DFT results

formula  case  functional  remark  isotropic ¹¹⁵In hyperfine coupling [MHz]  principal ¹¹⁵In hyperfine value (smallest in size) [MHz]  principal ¹¹⁵In hyperfine value (middle in size) [MHz]  principal ¹¹⁵In hyperfine value (largest in size) [MHz]
amorphous InGaZnO4 of low density (5.24 g/cm³)  In atom (neighbours O at 2.01, 2.04, 2.11 and 2.12 Å; nearest metal Ga at 3.05 Å; 2.68 Å from the defect) at an O vacancy (charge +1; the missing O was bonded to 1 In, 2 Ga and 1 Zn; nearest metals Ga at 1.8 Å, Ga at 1.9 Å, In at 2.7 Å, Zn at 2.9 Å and Zn at 3.7 Å)  LAK on r2SCAN geometries  not checked against measurements; a learned potential made the glass; the isotropic part lacks core polarization; this form is never the stable one in HSE06  -82.3  -78.4  -83.1  -85.3